Stillinger-Weber (force field) predicts that HgZn₂S₂Te [P3m1] has a shear modulus (VRH average) of 28.01 GPa, a Young's modulus E in the Hill approximation of 76.20 GPa, an elastic constant C11 of 146.2 GPa, an elastic constant C12 of 79.57 GPa, an elastic constant C13 of 64.99 GPa and an elastic constant C33 of 116.1 GPa. HSE06 gives Y2SiGeO7 [P43] a shear modulus (VRH average) of 65.89 GPa, a Young's modulus E in the Hill approximation of 172.4 GPa, an enthalpy of mixing ΔH_mix from the P43212 end members Y₂Ge₂O₇ and Y₂Si₂O₇ of 0.921 meV per atom, an isotropic Poisson ratio (VRH) of 0.308, a longitudinal wave speed cL in a polycrystal of 7.130 km/s and a vt (polycrystal) of 3.752 km/s. PET-OMAD-S (machine-learned potential) gives YScIn₂N₄ [I4̄m2] a shear modulus (VRH average) of 93.48 GPa, a Young's modulus E in the Hill approximation of 236.3 GPa, an elastic constant C11 of 266.7 GPa, an elastic constant C12 of 90.35 GPa, an elastic constant C13 of 123.0 GPa and an elastic constant C33 of 304.2 GPa. EAM (force field) gives Ta₂WMo₆ [C2/m] a shear modulus (VRH average) of 113.6 GPa, a Young's modulus E in the Hill approximation of 297.4 GPa, an isotropic Poisson ratio (VRH) of 0.309, a longitudinal wave speed cL in a polycrystal of 5.653 km/s, a vt (polycrystal) of 2.974 km/s and a θD from elastic constants of 392.0 K.